Computed values

r2SCAN run on Ni₂MnLa (P2/c) finished: maximum local magnetic moment = 3.64 μ_B, saturation magnetic polarisation Js = 0.00 T, abs((N_↑ − N_↓)/(N_↑ + N_↓)) at EF = 0.00 %
r2SCAN run on Pd₁₂NiLi₇B₄ (R3) (remark: the magnetic order is undecided) finished: maximum local magnetic moment = 0.99 μ_B, saturation magnetic polarisation Js = 0.00 T, abs((N_↑ − N_↓)/(N_↑ + N_↓)) at EF = 0.00 %, E(lowest non-FM order) − E(FM) = -2 meV per magnetic atom
r2SCAN run on Ti₃CsTe₃ (P6₃/m) (remark: the magnetic order is undecided) finished: maximum local magnetic moment = 1.30 μ_B, saturation magnetic polarisation Js = 0.26 T, abs((N_↑ − N_↓)/(N_↑ + N_↓)) at EF = 100 %, E(lowest non-FM order) − E(FM) = 1 meV per magnetic atom
r2SCAN run on Fe3GaAl2 (C2/m) finished: maximum local magnetic moment = 2.52 μ_B, saturation magnetic polarisation Js = 0.00 T, abs((N_↑ − N_↓)/(N_↑ + N_↓)) at EF = 0.00 %, E(lowest non-FM order) − E(FM) = -127.1 meV per magnetic atom
r2SCAN+U run on TcFeO₃ (Cc) finished: maximum local magnetic moment = 3.40 μ_B, saturation magnetic polarisation Js = 0.00 T
r2SCAN run on RuCo₃Lu₂ (P6₃/mmc) finished: maximum local magnetic moment = 1.72 μ_B, saturation magnetic polarisation Js = 0.56 T, abs((N_↑ − N_↓)/(N_↑ + N_↓)) at EF = 52 %, E(lowest non-FM order) − E(FM) = 5 meV per magnetic atom
r2SCAN+U run on ZrPd₂CoO₆ (P1) finished: maximum local magnetic moment = 2.59 μ_B, saturation magnetic polarisation Js = 0.00 T, E(lowest non-FM order) − E(FM) = -10 meV per magnetic atom
r2SCAN run on Fe₅Ni₂Cu₂O₁₂ (C2/m) finished: maximum local magnetic moment = 3.81 μ_B, saturation magnetic polarisation Js = 0.00 T, E(lowest non-FM order) − E(FM) = -185 meV per magnetic atom
r2SCAN run on GaPt₄Cr₃ (P4/mmm) finished: maximum local magnetic moment = 3.25 μ_B, saturation magnetic polarisation Js = 0.36 T, abs((N_↑ − N_↓)/(N_↑ + N_↓)) at EF = 27 %, E(lowest non-FM order) − E(FM) = -340 meV per magnetic atom
PBE0 run on CoCa₂O₄ (Fddd) finished: maximum local magnetic moment = 3.09 μ_B, saturation magnetic polarisation Js = 0.00 T, E(lowest non-FM order) − E(FM) = -18 meV per magnetic atom
r2SCAN+rVV10 run on TaY₂Te₅ (Pnma) (remark: the magnetic order is undecided) finished: maximum local magnetic moment = 0.68 μ_B, saturation magnetic polarisation Js = 0.05 T, abs((N_↑ − N_↓)/(N_↑ + N_↓)) at EF = 100 %, E(lowest non-FM order) − E(FM) = 3 meV per magnetic atom
r2SCAN run on Ti₃BO (Cmcm) finished: maximum local magnetic moment = 0.76 μ_B, saturation magnetic polarisation Js = 0.00 T, abs((N_↑ − N_↓)/(N_↑ + N_↓)) at EF = 0.00 %, E(lowest non-FM order) − E(FM) = -67 meV per magnetic atom
r2SCAN run on Sn₂RuSc (P4₂/mnm) (remark: the magnetic order is undecided) finished: maximum local magnetic moment = 0.26 μ_B, saturation magnetic polarisation Js = 0.00 T, abs((N_↑ − N_↓)/(N_↑ + N_↓)) at EF = 0.00 %, E(lowest non-FM order) − E(FM) = -2 meV per magnetic atom
r2SCAN+rVV10 run on MoZrAlS₅ (R3̄m) (remark: the magnetic order is undecided) finished: maximum local magnetic moment = 0.10 μ_B, saturation magnetic polarisation Js = 0.01 T, abs((N_↑ − N_↓)/(N_↑ + N_↓)) at EF = 67 %
r2SCAN+U run on Cu₆LaTlO₈ (Fm3̄m) finished: maximum local magnetic moment = 0.57 μ_B, saturation magnetic polarisation Js = 0.00 T, E(lowest non-FM order) − E(FM) = -77.9 meV per magnetic atom
r2SCAN run on MnMgCaN₂ (P3m1) finished: maximum local magnetic moment = 3.64 μ_B, saturation magnetic polarisation Js = 0.00 T, E(lowest non-FM order) − E(FM) = -271 meV per magnetic atom
r2SCAN+U run on NiCr2GeO6 (R3) finished: maximum local magnetic moment = 2.42 μ_B, saturation magnetic polarisation Js = 0.00 T, E(lowest non-FM order) − E(FM) = -54 meV per magnetic atom
r2SCAN run on Gd2RuO5 (C2/m) (remark: the magnetic order is undecided) finished: maximum local magnetic moment = 6.87 μ_B, saturation magnetic polarisation Js = 0.27 T, E(lowest non-FM order) − E(FM) = -7 meV per magnetic atom
r2SCAN+U run on FeCuLi₂O₄ (I4̄m2) finished: maximum local magnetic moment = 3.93 μ_B, saturation magnetic polarisation Js = 0.00 T, E(lowest non-FM order) − E(FM) = -153 meV per magnetic atom
r2SCAN run on CrVGe₂ (Cmmm) finished: maximum local magnetic moment = 2.54 μ_B, saturation magnetic polarisation Js = 0.21 T, abs((N_↑ − N_↓)/(N_↑ + N_↓)) at EF = 3 %
r2SCAN+rVV10 run on SnCr₂Se₅ (C2/m) finished: maximum local magnetic moment = 2.99 μ_B, saturation magnetic polarisation Js = 0.00 T, E(lowest non-FM order) − E(FM) = -9 meV per magnetic atom
r2SCAN run on V₂BaSb₂ (Pnma) finished: maximum local magnetic moment = 2.61 μ_B, saturation magnetic polarisation Js = 0.49 T, abs((N_↑ − N_↓)/(N_↑ + N_↓)) at EF = 100 %, E(lowest non-FM order) − E(FM) = 64 meV per magnetic atom
r2SCAN+U run on TiCrCuO₄ (P4₁22) finished: maximum local magnetic moment = 2.42 μ_B, saturation magnetic polarisation Js = 0.00 T, E(lowest non-FM order) − E(FM) = -12 meV per magnetic atom
r2SCAN run on V₄Nb₂O₉ (P3₁) finished: maximum local magnetic moment = 1.82 μ_B, saturation magnetic polarisation Js = 0.00 T, E(lowest non-FM order) − E(FM) = -235 meV per magnetic atom
r2SCAN run on Be₅Mn₃Nb₃Mg (P3m1) (remark: the magnetic order is undecided) finished: maximum local magnetic moment = 2.12 μ_B, saturation magnetic polarisation Js = 0.10 T, abs((N_↑ − N_↓)/(N_↑ + N_↓)) at EF = 7 %, E(lowest non-FM order) − E(FM) = -54 meV per magnetic atom
r2SCAN+U run on W₃CrFe₃Ba₃O₁₈ (P3) (remark: the magnetic order is undecided) finished: maximum local magnetic moment = 3.81 μ_B, saturation magnetic polarisation Js = 0.00 T, E(lowest non-FM order) − E(FM) = -148 meV per magnetic atom
r2SCAN run on La₃Ca₂Ge₅ (Cmcm) finished: maximum local magnetic moment = 0.09 μ_B, saturation magnetic polarisation Js = 0.00 T, abs((N_↑ − N_↓)/(N_↑ + N_↓)) at EF = 0.00 %, E(lowest non-FM order) − E(FM) = -8 meV per magnetic atom
r2SCAN run on Co₃Fe₁₄Er₂ (P6₃/mmc) (remark: 4f moments left out) finished: maximum local magnetic moment = 2.92 μ_B, saturation magnetic polarisation Js = 1.89 T, abs((N_↑ − N_↓)/(N_↑ + N_↓)) at EF = 48 %, E(lowest non-FM order) − E(FM) = 140 meV per magnetic atom
r2SCAN+rVV10 run on TiTe (P63/mmc) finished: maximum local magnetic moment = 1.27 μ_B, saturation magnetic polarisation Js = 0.00 T, abs((N_↑ − N_↓)/(N_↑ + N_↓)) at EF = 0.00 %, E(lowest non-FM order) − E(FM) = -90.8 meV per magnetic atom
r2SCAN run on AlOsFe₂ (P4₂/mmc) finished: maximum local magnetic moment = 2.93 μ_B, saturation magnetic polarisation Js = 1.33 T, abs((N_↑ − N_↓)/(N_↑ + N_↓)) at EF = 10 %, E(lowest non-FM order) − E(FM) = 47 meV per magnetic atom
r2SCAN+U run on V₂MgCuO₆ (C222₁) (remark: the magnetic order is undecided) finished: maximum local magnetic moment = 0.78 μ_B, saturation magnetic polarisation Js = 0.09 T, E(lowest non-FM order) − E(FM) = 1 meV per magnetic atom
r2SCAN run on NiCu₂GeS₄ (Fmm2) (remark: the magnetic order is undecided) finished: maximum local magnetic moment = 1.25 μ_B, saturation magnetic polarisation Js = 0.00 T